Si on Hf's site near the interface of HfO2 on Si(001), 2.9 Å from the lower Si(001) interface (interface 2) into the amorphous HfO2, bonded to 6 O atoms
functional: r2SCAN meta-GGA
remark: one site in one model; shallow levels aren't counted; includes a wider rearrangement of the stack
thermodynamically stable charge state across the entire band gap of Si: 0.00 e

P on Si's site with added H near the interface of Al2O3 on Si(001), 3.2 Å into the Si from interface 1, the upper (001) face of Si against Al2O3
functional: r2SCAN meta-GGA
remark: one site in one model; shallow levels aren't counted; the passivant doesn't stay bonded at the defect
thermodynamically stable charge state across the entire band gap of Si: 0.00 e

P on Si's site near the interface of HfO2/SiO2 on Si(001), 3.1 Å into the Si from interface 1, the upper (001) face of Si against SiO2
functional: TASK
remark: one site in one model; shallow levels aren't counted
thermodynamically stable charge state across the entire band gap of Si: 1 e

interstitial O in the SiO2/Si(110) interface region, 9.3 Å into the Si from interface 1, bonded to 2 Si at charge 0
functional: TASK
remark: one site in one model; shallow levels aren't counted
thermodynamically stable charge state across the entire band gap of Si: 0.00 e

regular Si-Si bond with added H and OH near the interface of Si4O5N2 on Si(001), 1.0 Å from interface 1 on the Si side
functional: HSE06 hybrid DFT
remark: one site in one model; shallow levels aren't counted; a lower structure may be missing
thermodynamically stable charge state across the entire band gap of Si: 0.00 e